Calculated properties

Compound & Space group & System & Theory & Result \\
\hline
PaOs3B & P63/mmc & (10-12) surface & r2SCAN & E$_{surf}$ 2.51 J m⁻² \\
monoclinic MoGe$_3$P$_5$ & P2$_1$/m & without spin polarization & r²SCAN+rVV10 & formation energy per atom -0.11 eV per atom \\
C15 YFe$_2$ & Fd-3m & - & r2SCAN & volume 16.6 Å^3/atom \\
Ti2Si & I4/mcm & (332) surface & r2SCAN & E$_{surf}$ 2.40 J m⁻² \\